Calculated properties

[vdW-DF-cx] Zn2STe (R3m), [0001] axis strained uniaxially by +2.25%: atomic volume = 24.0 A^3/atom
[LDA] Sn4SSe2Te (Pmm2), -1% isotropic strain within the (001) plane: atomic volume = 26.5 A^3/atom